r²SCAN gives LuGe2 (space group I4_1/amd) an average formation energy E_f for a vacancy set of 1.51 eV.
r²SCAN predicts that ScZrFeAl3 (space group R3m) has an average formation energy E_f for a vacancy set of 2.07 eV.
r²SCAN gives Lu2TiTa2Si4 (space group P2_1) an average formation energy E_f for a vacancy set of 2.64 eV.
r²SCAN gives Sc2Fe3Al (space group P6_3/mmc) an average formation energy E_f for a vacancy set of 2.46 eV.
r2SCAN+rVV10 gives Sr2IrAl (space group R3m) an average formation energy E_f for a vacancy set of 1.52 eV.
r²SCAN gives Ta3W2Ni4 (space group R-3m) an average formation energy E_f for a vacancy set of 2.35 eV.
r²SCAN predicts that Mn2Co (space group I4/mmm) has an average formation energy E_f for a vacancy set of 2.20 eV.
r²SCAN gives Co24Al5 (space group I-43m) an average formation energy E_f for a vacancy set of 1.16 eV.
r²SCAN gives CaGe (space group Cmcm) an average formation energy E_f for a vacancy set of 1.20 eV.
r²SCAN predicts that Zr3NiSi3 (space group Cmcm) has an average formation energy E_f for a vacancy set of 2.47 eV.
r²SCAN predicts that Ho2ZrRu2Si3 (space group Cmcm) has an average formation energy E_f for a vacancy set of 2.30 eV.
r2SCAN+rVV10 predicts that Sr3Th6Sn2Bi3Sb4 (space group P31m) has an average formation energy E_f for a vacancy set of 2.90 eV.
r²SCAN predicts that TiVAl2 (space group I4/mmm) has an average formation energy E_f for a vacancy set of 2.00 eV.
r²SCAN gives Zr4GaSi3 (space group Cm) an average formation energy E_f for a vacancy set of 2.66 eV.
r²SCAN predicts that TiRu3 (space group Pm-3m) has an average formation energy E_f for a vacancy set of 2.23 eV.
r2SCAN+rVV10 predicts that Sr3PtBi2 (space group Pnma) has an average formation energy E_f for a vacancy set of 1.19 eV.
r²SCAN gives Y5ZrAl3Si6 (space group Imm2) an average formation energy E_f for a vacancy set of 2.11 eV.
r²SCAN predicts that Zr4TiGe3 (space group I4/mcm) has an average formation energy E_f for a vacancy set of 2.20 eV.
r²SCAN gives Y3Zn4Si4 (space group Immm) an average formation energy E_f for a vacancy set of 0.91 eV.
r²SCAN predicts that TiV3Ni12 (space group P4/mmm) has an average formation energy E_f for a vacancy set of 1.75 eV.
r²SCAN gives Mn2GeSi (space group P21) an average formation energy E_f for a vacancy set of 1.15 eV.
r²SCAN predicts that Fe2CoGe (space group F-43m) has an average formation energy E_f for a vacancy set of 0.38 eV.
r²SCAN predicts that La3Ge5 (space group P-62c) has an average formation energy E_f for a vacancy set of 1.33 eV.
GGA-PBEsol predicts that calcium magnesium silicide (space group Pnma) has an average formation energy E_f for a vacancy set of 1.82 eV.